According to r2SCAN+rVV10, a (10-11)-oriented surface of NiAs-type VP has a work function of 4.17 eV. At the DFT-r2SCAN level, a (1 0 8)-oriented surface of tetragonal Ti-Ir-Al compound Ti3Ir3Al2 [#123] shows a work function of 4.57 eV.